r2SCAN+rVV10 gives PtSiSb (Pbca) a formation energy of the most stable exchange antisite pair of 0.82 eV.
r2SCAN gives the titanium aluminum oxide Ti$_6$Al$_2$O (Fm-3m) a formation energy of the most stable exchange antisite pair of 1.98 eV.